{"formula": "phi-AgIn2", "sg": "I4/mcm", "case": "Cu substituting for Ag, 1 in 8", "xc": "r2SCAN+D3(BJ)", "N(E) within ~0.4 eV of E_F [states/eV per atom]": 0.352}
{"formula": "monoclinic Al2Au8Mg", "sg": "C2/m, monoclinic", "xc": "HSEsol", "N(E) within ~0.4 eV of E_F [states/eV per atom]": 0.200}